crystal; symmetry; theory; computed VBM–CBM gap [eV]
ScSbGa₂O₆; No. 27; HSE06; 3.5